With HSE06 ΔSCF on r2SCAN+rVV10 geometries, we obtain for a Cl atom (in Cl2HOTi; bonded to Ti; one of 2 alike) of the adsorbed product of the step O-TiCl3* + H2O → O-TiCl2(OH)* + HCl (earlier: TiCl4 binds at O-H and loses Cl as HCl) on hydroxylated anatase TiO2(001), with 4.7 terminal OH per nm² (coverage 0.78 per nm²) (remark: its lab check passed, but had no case like this; the real surface's full reconstruction is left out; the product may have lower forms) a Cl 2p3/2 binding energy (referenced to the vacuum level of the adsorbate-free surface, calibrated to one measured line) of 204.21 eV.
Calculations on SiC (polytype 4H, P63mc) with 3.8×10²⁰ cm⁻³ of P impurities at 0.781% occupancy of the Si sublattice (neutral dopant in a periodic supercell, quasi-cubic site with 4 C neighbors, undoped r2SCAN lattice parameters, 3m site symmetry, without SOC) with r2SCAN (remark: the same calculation in HSE06 missed its lab check; another form is close in energy, and other methods may prefer it) yield a Fermi energy measured from the top of the valence band of 2.796 eV, an electron effective mass from the plasma frequency of 0.412 m_e and an unscreened plasma energy ħω_p of 1.12 eV.
Calculations on a free-standing (-101) slab of monoclinic (P21/c) Hf0.5Zr0.5O2 with 8 cation layers (alternating Hf/Zr planes, under -1.5% in-plane biaxial strain, no adsorbates) with r2SCAN+rVV10 (remark: not checked against measurements) yield an in-plane stress σ along the 5.13 Å cell vector (bulk reference at the same strain, + tensile, − compressive) of -5.16 GPa, an in-plane σ_bulk perpendicular to the 5.13 Å cell edge at the same strain (σ > 0 in tension) of -5.68 GPa, an abs(σxy) of the bulk at equal strain (x ∥ 5.13 Å cell edge, xy = film plane) of 0.03 GPa, a surface stress along the 5.13 Å cell edge (tensile positive) of 1.03 N/m, a diagonal component of the surface stress tensor perpendicular to the 5.13 Å lattice vector (tension taken as positive) of 5.41 N/m and a surface shear stress magnitude along the 5.13 Å cell vector of 0.00 N/m.
Calculations on the P_N-F_i complex in GaN (charge +1, atom: F with 1 P at 1.68 Å and 1 Ga at 1.94 Å, part of the defect) with HSE06 ΔSCF on r2SCAN geometries (remark: such values missed their lab check, which had only other elements) yield a ΔEB(F 1s) relative to F_N (q = +2) of -0.15 eV.
Calculations on the reaction SiH2CH3* → SiH(CH3)* + H* (decomposition of an adsorbed fragment; the group's H moves to a surface Si atom that is three or more bonds from its site, and its Si atom bonds to a surface Ge atom that is two bonds from its site) at the two atoms of one dimer (Si-SiH2CH3 and Si-H) on otherwise uncovered Si0.5Ge0.5(001)-2×1, commensurate with the silicon lattice at −2.0% strain (2.36 nm² slab cell) with r2SCAN+rVV10 (remark: this method missed its lab check on barriers; a spin crossing wasn't calculated; a state with two lone dangling bonds may have a lower, spin-polarized form; a structure isn't fully relaxed; one random arrangement of the alloy) yield an activation energy from the start of the reaction path of 0.99 eV and a reverse reaction barrier of 1.23 eV.
With LAK on r2SCAN geometries, we obtain for an In atom (neighbours O at 2.11, 2.18, 2.18, 2.22, 2.23 and 2.26 Å; nearest metal Ga at 3.06 Å; 4.13 Å from the defect) at interstitial H (charge 0; as H on metal; nearest metals Zn at 1.7 Å, Zn at 1.9 Å, Zn at 2.7 Å, In at 2.8 Å and Zn at 2.8 Å) in amorphous oxide with a metal composition of In:Ga:Zn = 1:3:2 (remark: a learned potential made the glass; this form is never the stable one in HSE06) a local s spin magnetization inside the PAW sphere of -0.001 electrons, a p contribution to the atom's net spin in its projector augmented-wave (PAW) sphere of 0.000 electrons and a d contribution to the atomic spin moment inside the PAW sphere of 0.001 electrons.
Calculations on AlMe2Cl adsorbed on α-cristobalite SiO2(101) with 4.9 Si-H per nm² (non-dissociative adsorption, θ = 0.61 nm⁻²) with rev-vdW-DF2//r2SCAN+rVV10 (remark: not checked against measurements) yield an energy of adsorption from one-half of an isolated [(CH3)2AlCl]2 molecule of 0.07 eV.
With binary-encounter-Bethe (BEB) theory on Hartree-Fock orbitals with an ωB97M-V threshold, we obtain for gaseous Sb(NMe2)3 (name: tris(dimethylamido)antimony) (remark: not checked against measurements) a total electron ionization cross section at 8 eV of 0.0974 Å², a total electron ionization cross section at 10 eV of 0.777 Å², a total electron ionization cross section at 12 eV of 1.93 Å², a total electron ionization cross section at 15 eV of 4.25 Å², a total electron ionization cross section at 20 eV of 9.96 Å² and a total electron ionization cross section at 30 eV of 18.7 Å².
With LDA, we obtain for GaN in the flat-layer P6_3/mmc-type hexagonal structure (planarity imposed), 8.33% of cation sites occupied by Sc (lattice-matched in plane to wurtzite (0001), biaxially strained by -1%, one SQS supercell (Ga44Sc4N48)) (remark: not checked against measurements) a relative energy with respect to the wurtzite film of 569.8 meV per formula unit.
With RPBE//rev-vdW-DF2, we obtain for the reaction HBr* → Br* + H* on Si-terminated ZrSi2(021) (axes c < a < b) (remark: not checked against measurements) a surface reaction energy ΔE, each adsorbate in its own cell of -1.89 eV.
With rev-vdW-DF2//r2SCAN+rVV10, we obtain for Ta(NMe2)5 adsorbed on hydroxylated monoclinic HfO2(-111), with 2.3 terminal OH and 2.3 bridging OH per nm² (coverage 0.76 per nm², reacted: TaC10H31N5 (with H from the surface, on Hf and O)) (remark: not checked against measurements; other products may be lower) an energy change on reactive adsorption of the gas-phase molecule (negative if exothermic) of -1.86 eV.
Calculations on an intact O2 molecule in the interstitial space of amorphous In–Ga–Zn oxide (In/Ga/Zn = 2/1/2) (void-adjacent site whose q = 0 configuration is triplet O2 bound end-on to Zn, O–Zn = 2.44 Å, distal O not metal-bound) with HISS (remark: a learned potential made the glass; not checked against measurements, and a related check on crystals missed; one site in one model; includes a lasting rearrangement of the glass) yield a U_eff of 0.53 eV.
Calculations on the gas-phase dissociative ionization e⁻ + Hf(OiPr)3 → Hf(OiPr)2 + OiPr⁺ (rearranged) + 2 e⁻ with B2GP-PLYP-D3(BJ)//ωB97X-D3(BJ) (remark: not checked against measurements) yield a reaction threshold energy from thermochemistry at 0 K of 10.59 eV.
With ωB97X-D3(BJ), we obtain for gaseous Ir(SiH3) (name: (silyl)iridium) a zero-point vibrational energy (ZPVE) of 0.667 eV, a smallest harmonic wavenumber of 374 cm⁻¹ and a highest vibrational frequency in the harmonic approximation of 2194 cm⁻¹.
Calculations on Si on Nb's site paired with one Nb vacancy in NbSi2 (P6222) with r2SCAN (remark: not checked against measurements; a lower path may exist) yield a migration volume along c of 12.5 Å3, a ν* (Vineyard), ∥ c of 23 THz and an unstable-mode frequency (magnitude) at the saddle point for diffusion along [001] of 2.1 THz.
Calculations on a surface Si atom (bonded to 3 Si, and to Ti of the adsorbate; 0.2 Å above the adsorbate-free surface's top heavy atom) beside the adsorbed product of the step Si-H* + Ti(NMe2)4 → Si-Ti(NMe2)3* + HNMe2 on H-terminated Si(100)-(2×1) (one H per dimer atom) (0.85 nm⁻² coverage) with r2SCAN ΔSCF on r2SCAN+rVV10 geometries (remark: its lab check passed, but had no case like this; the product may have lower forms) yield a Si 2p3/2 binding energy (referenced to the vacuum level of the adsorbate-free surface, calibrated to one measured line) of 103.48 eV, a Si 2p3/2 relative binding energy (substrate line set to zero) of -0.36 eV, an initial-state term of ΔEB(Si 2p3/2) relative to the substrate line of -0.38 eV and a ΔBE_final(Si 2p3/2) vs. substrate peak of 0.02 eV.
With harmonic transition-state theory on optB88-vdW//rev-vdW-DF2, we obtain for MoCl5* dissociation to MoCl4* + Cl* over Si-precovered, Si-terminated tetragonal MoSi2(112) (16.9 adatoms/nm²) (simulation cell of 1.24 nm² in the surface plane) (remark: the same calculation in rev-vdW-DF2 missed its lab check on clean surfaces' barriers; the layer has a lower arrangement that the search missed; the surface itself rearranges; counts from the reactant's rearranged layer; the top may be too high, as its layer is in a higher form than the reactant's; may be too fast, as any rise to the separated fragments isn't counted) a log10 of the fraction of gas-phase collisions with the surface that lead to reaction at 300 °C of 0.0.
Calculations on randomly distributed Ir_Al substitutional defects in IrAl (#221) (2.8 defects per 100 lattice sites, i.e. 6% of the Al sublattice) with PBEsol (remark: a cell changed shape, which a film might not allow) yield a minimum Al–Al nearest-neighbor distance of 2.77 angstrom, a closest Al···Ir contact of 2.43 angstrom and a minimum Ir–Ir nearest-neighbor distance of 2.56 angstrom.
Calculations on the dissociative attachment process e + IrOCl → O⁻ + IrCl in the gas phase with PBE0-D3(BJ)//ωB97X-D3(BJ) (remark: not checked against measurements) yield a reaction threshold energy from thermochemistry at 0 K of 3.70 eV.
With PBEsol + transition-state theory with r2SCAN vibrations, we obtain for TaSi2 (#180) (off-stoichiometric, +0.2 at.% Ta) (remark: the same calculation in r2SCAN missed its lab check on diffusion in compounds; a lower path may exist) a diffusion activation energy Q of Si in the c direction at 300 °C (net atomic transport, not tracer) of 1.66 eV, a log10 of the mass-transport (non-tracer) diffusion coefficient of Si along the c axis in cm²/s at 100 °C of -26.7, a log10 of the mass-transport (non-tracer) diffusion coefficient of Si along the c axis in cm²/s at 300 °C of -18.9 and a log10 of the mass-transport (non-tracer) diffusion coefficient of Si along the c axis in cm²/s at 400 °C of -16.7.
Calculations on the gas-phase reaction GeHBr3 → GeBr3 + H with r2SCAN-D4//PBE0-D3(BJ) yield a BDE_298 of 296.2 kJ mol⁻¹.
With LC-ωPBE-D3(BJ)/SMD//B3LYP-D4, we obtain for HF-induced splitting of Si(OH)3-OSi(OSiH3)3 (SiO2 model cluster) at its Si–O bond under aqueous conditions (microsolvated by 3 extra waters, 1 mol/L etchant, associative route) (remark: this method missed its lab check) a ΔGRC relative to isolated reactants (T = 25 °C) of 22.3 kJ mol⁻¹, a first transition-state Gibbs energy referenced to infinitely separated reactants (silicon–fluorine bond formation and 3 hydrogen transfers, 25 °C) of 63.4 kJ mol⁻¹, a Gibbs free energy of the first intermediate (adduct) relative to the separated reactants at 25 °C of 14.3 kJ mol⁻¹, a free energy of intermediate 2 (an adduct) with respect to the isolated reactants at 25 °C of 31.2 kJ mol⁻¹, a G_rel of the 3rd TS (Si–O bond scission with H transfer, T = 25 °C, zero at isolated reactants) of 44.1 kJ mol⁻¹ and a ΔG of the product complex vs. separated reactants (25 °C) of 20.4 kJ mol⁻¹.
With r2SCAN on r2SCAN+rVV10 geometries, we obtain for a surface Si atom (bonded to O and 2 C, and to F of the adsorbate; 1.4 Å below the adsorbate-free surface's top heavy atom) beside reacted F2 (split into F (on Si) and HF (with H from the slab, with no bond to the surface)) on 4H-SiC(0001) with a monolayer of OH (one on each top Si site) (1.02 nm⁻² coverage) (remark: an idealized termination; other products may be lower) a ground-state Bader charge of Si of 3.00 e and a Bader charge on core-ionised Si, counting the hole's positive charge of 2.60 e.
With detailed balance with unit sticking on optB88-vdW//rev-vdW-DF2, we obtain for AlH2(acac) adsorbed on Al-terminated RuAl(100) (acac: acetylacetonate) (remark: the same calculation in rev-vdW-DF2 missed its lab check on binding energies) a desorption rate constant at 200 °C, log10(k/s⁻¹) of -11.2, a desorption rate constant at 300 °C, log10(k/s⁻¹) of -5.6 and a desorption rate constant at 400 °C, log10(k/s⁻¹) of -1.7.
Calculations on Hf substituting for In, with H added, near the a-HfO2/a-In3GaZn2O8 interface (3.1 angstroms inside the In3GaZn2O8 (amorphous) from interface 1) with HISS (remark: one site in one model; not checked against measurements) yield a reaction energy for defect passivation using H2 molecules as source or sink of atoms, Fermi level at the middle of the amorphous In3GaZn2O8 band gap (exothermic negative) of -1.48 eV.
With optB88-vdW//rev-vdW-DF2, we obtain for the reaction cyclo[CCH2CH2CHCHCH2CH2CH]* → cyclo[CCH2CH2CCHCH2CH2CH]* + H* on Ir(211) (remark: not checked against measurements) a surface reaction energy ΔE, each adsorbate in its own cell of -0.34 eV.
Calculations on a nanosheet of MoS2 with 5 layers arranged as AbA BcB AbA BaB AcA (atomic planes listed from the bottom, A/B/C for anions and a/b/c for cations) with optB86b-vdW (remark: not checked against measurements) yield a lattice constant (fixed at the monolayer value) of 3.161 angstrom, an interlayer binding energy Eb per interface of 25.25 meV/Å^2, an electrostatic potential of the top vacuum region relative to the bottom one of -59.2 mV and a 2D polarization Pz (+z upward, normal to the layers) of -0.524 pC/m.
Calculations on GaAs (#216) ((111) equi-biaxial tensile straining with free Poisson relaxation perpendicular to the plane) with RPBE yield an average in-plane true stress at 12% biaxial strain of 8.83 GPa, an average in-plane true stress at 14% biaxial strain of 9.28 GPa, an average in-plane true stress at 16% biaxial strain of 9.55 GPa, an average in-plane true stress at 18% biaxial strain of 9.68 GPa, an average in-plane true stress at 20% biaxial strain of 9.68 GPa and an average in-plane true stress at 22% biaxial strain of 9.59 GPa.
Calculations on an isolated O atom on a free-standing pristine graphene sheet with r2SCAN+rVV10 (remark: r2SCAN+rVV10 missed the one such barrier measured; bonds of the sheet break open; the atom probably desorbs more easily than it passes) yield an Ea for sheet penetration from the landing site of 5.25 eV.
Calculations on an O atom (bonded to 1 In, 1 Ga and 1 Zn; to 2 In, 1 Ga and 1 Zn without the defect; 3.04 Å from the defect) at an O vacancy holding two H (charge 0; as two H on metals; the missing O was bonded to 1 Ga and 2 Zn; nearest metals Zn at 1.8 Å, Zn at 1.9 Å, Ga at 2.4 Å, Zn at 3.3 Å and Ga at 3.3 Å) in amorphous oxide with a metal composition of In:Ga:Zn = 1:1:4 with LAK on r2SCAN geometries (remark: such values missed their lab check; a learned potential made the glass) yield a NQCC C_Q for ¹⁷O of 4.03 MHz.
With HSE06 on r2SCAN geometries, we obtain for an O atom (bonded to 3 Ga and 1 Zn at 1.95 to 2.25 Å) in amorphous Ga-Zn oxide (Ga:Zn = 5:1) (defect-free, quenched sample 1) (remark: such values missed their lab check; a learned potential made the glass; the sign means little, as η is near 1) a NQCC C_Q for ¹⁷O of -2.78 MHz.
With HSE06 on r2SCAN geometries, we obtain for an O atom (neighbours Zn at 1.93 Å (which has 3 O), Zn at 2.04 Å (4 O), Zn at 2.07 Å (4 O), Zn at 2.11 Å (4 O); 2.14 Å from the defect) at an O vacancy (charge +1; the missing O was bonded to 4 Zn; nearest metals Zn at 1.8 Å, Zn at 2.2 Å, Zn at 2.2 Å, Zn at 2.5 Å and Zn at 3.3 Å) in amorphous Ga-Zn oxide (Ga:Zn = 1:2) (remark: a learned potential made the glass; it may ionize in a larger cell; this form is never the stable one in HSE06) a local s spin magnetization inside the PAW sphere of 0.011 electrons and a p contribution to the atom's net spin in its projector augmented-wave (PAW) sphere of 0.044 electrons.